First-principles data

## O on N's site with added H near the interface of pseudomorphic Al0.25Ga0.75N on GaN(0001), at a depth of 4.2 Å in GaN, measured from interface 1 between its Ga face (0001) and Al0.25Ga0.75N
HSE06 hybrid DFT results
remark: one site in one model; not checked against measurements
dissociation energy for release of a free H atom, defect charge q = +1 in both initial and final states: -0.68 eV